HISS predicts that Hf on Si's site next to a vacancy of O in α-quartz SiO2 (P3221) (net spin 1 μB at charge +1 and 0 μB at charge 0) (remark: one charge is never the lowest (negative U); such values missed their lab check) has an Eem for electron capture at q = +1 (vertical, if radiative) of 4.05 eV, a vertical optical transition energy for electron ionization at q = 0 of 7.28 eV, a vertical emission energy for radiative hole capture at charge state 0 of 1.69 eV and a Franck-Condon photoionization energy for hole release from charge +1 of 4.92 eV.

DD-r²SCAN gives Zn on Ga's site in wurtzite GaN (P63mc) (net spin 1 μB at charge 0 and 0 μB at charge -1) (remark: such values missed their lab check) an Eem for electron capture at q = 0 (vertical, if radiative) of 2.48 eV and a Franck-Condon photoionization energy for hole release from charge 0 of 1.21 eV.

DD-r²SCAN predicts that the Nb_Si defect in beta-Si3N4 (total spin moment of 2 μB in the -1 charge state and 1 μB in the -2 charge state) (remark: such values missed their lab check) has an Eem for electron capture at q = -1 (vertical, if radiative) of 0.16 eV, a vertical optical transition energy for electron ionization at q = -2 of 2.35 eV, a vertical emission energy for radiative hole capture at charge state -2 of 4.60 eV and a Franck-Condon photoionization energy for hole release from charge -1 of 6.79 eV.

DD-r²SCAN predicts that the Ru_Hf defect in m-HfO2 (total spin moment of 1 μB in the -1 charge state and 0 μB in the -2 charge state) (remark: the host also self-traps holes; such values missed their lab check) has a vertical emission energy for radiative hole capture at charge state -2 of 3.64 eV and a Franck-Condon photoionization energy for hole release from charge -1 of 5.54 eV.

r2SCAN gives the As_O defect in beta-Ga2O3 (at the O site with 3 Ga neighbors (average distance 1.91 Å), spin moment 1 μB in the 0 charge state and 0 μB in the -1 charge state) (remark: one charge is never the lowest (negative U); the host also self-traps holes; such energies were too low in their lab check) a vertical emission energy for radiative hole capture at charge state -1 of 1.16 eV.

r2SCAN predicts that the V_O defect in sinoite (Si2N2O) (total spin moment of 1 μB in the +1 charge state and 0 μB in the 0 charge state) (remark: one charge is never the lowest (negative U); such energies were too low in their lab check) has an Eem for electron capture at q = +1 (vertical, if radiative) of 3.44 eV and a Franck-Condon photoionization energy for hole release from charge +1 of 2.19 eV.

HSE06 predicts that Re on Zr's site in monoclinic ZrO2 (P21/c) (net spin 2 μB at charge -1 and 1 μB at charge -2, in a metastable form at charge -1) (remark: one charge is never the lowest (negative U); the spin is unsure; the host also self-traps holes; such energies were too low in their lab check) has a vertical emission energy for radiative hole capture at charge state -2 of 3.81 eV.

HSE06 predicts that S on O's site in alpha-Al2O3 (R-3c) (net spin 1 μB at charge +5 and 0 μB at charge +4) (remark: it has rearranged away from the named sites; an unsure charge correction; such energies were too low in their lab check) has an Eem for electron capture at q = +5 (vertical, if radiative) of 5.61 eV and a Franck-Condon photoionization energy for hole release from charge +5 of 2.51 eV.

DD-r²SCAN gives Re on Si's site in zinc-blende SiGe (F-43m) (an ordered alloy, net spin 1 μB at charge 0 and 0 μB at charge -1) (remark: such values missed their lab check) an Eem for electron capture at q = 0 (vertical, if radiative) of 0.62 eV, a vertical optical transition energy for electron ionization at q = -1 of 0.72 eV, a vertical emission energy for radiative hole capture at charge state -1 of 0.38 eV and a Franck-Condon photoionization energy for hole release from charge 0 of 0.47 eV.

DD-r²SCAN gives the Cu_Si defect in 4H-SiC (at a hexagonal (h) Si lattice site, total spin moment 2 μB in the +1 charge state and 3 μB in the 0 charge state) (remark: the spin is unsure; such values missed their lab check) an Eem for electron capture at q = +1 (vertical, if radiative) of 3.12 eV and a Franck-Condon photoionization energy for hole release from charge +1 of 0.39 eV.

HISS predicts that the V_La defect in hexagonal La2O3 (P-3m1) (M_tot = 1 μ_B at q = 0, M_tot = 0 μ_B at q = -1, metastable state at q = -1) (remark: the same atoms are lower as another defect; such values missed their lab check) has an Eem for electron capture at q = 0 (vertical, if radiative) of 2.66 eV and a vertical optical transition energy for electron ionization at q = -1 of 5.81 eV.

DD-r²SCAN predicts that a N_Ge-Si_Ge pair in diamond-cubic Ge (Fd-3m) (total spin moment of 0 μB in the +1 charge state and 1 μB in the 0 charge state) (remark: a lower electronic state was found; one charge would lose its carrier to a band; such values missed their lab check) has an Eem for electron capture at q = +1 (vertical, if radiative) of 0.49 eV and a Franck-Condon photoionization energy for hole release from charge +1 of 0.22 eV.

HISS gives the Pd_Si defect in diamond cubic Si (Fd-3m) (total spin moment of 0 μB in the +2 charge state and 1 μB in the +1 charge state) (remark: such values missed their lab check) an Eem for electron capture at q = +2 (vertical, if radiative) of 1.16 eV and a Franck-Condon photoionization energy for hole release from charge +2 of 0.26 eV.

DD-r²SCAN predicts that the C_i defect in w-AlN (M_tot = 0 μ_B at q = +2, M_tot = 1 μ_B at q = +1, metastable state at q = +2) (remark: such values missed their lab check) has an Eem for electron capture at q = +2 (vertical, if radiative) of 2.57 eV, a vertical optical transition energy for electron ionization at q = +1 of 5.59 eV, a vertical emission energy for radiative hole capture at charge state +1 of 1.06 eV and a Franck-Condon photoionization energy for hole release from charge +2 of 4.07 eV.

HSE06 gives a V_In-V_O pair in InGaZnO4 (P2/m) (cation-ordered, In site with 6 O neighbours (mean 2.19 Å) and O site with 3 In + 1 Zn neighbours (mean 2.12 Å), moment 1 μB in charge state 0 and 0 μB in charge state -1) (remark: such energies were too low in their lab check) an Eem for electron capture at q = 0 (vertical, if radiative) of 0.69 eV and a Franck-Condon photoionization energy for hole release from charge 0 of 2.33 eV.